First-principles data

crystal	symmetry	functional	result
hexagonal Ca2PdAuP2	P-6m2	r2SCAN	V/N 20 A^3/atom
trigonal Cd3MgS3Te	P3m1	PBEsol	elastic tensor component C44 12.89 GPa; Poisson's ratio νH in the Hill approximation 0.365; polycrystalline longitudinal sound velocity 3.996 km s⁻¹; isotropic aggregate VS 1.841 km s⁻¹; Debye temperature from elastic constants 207.6 K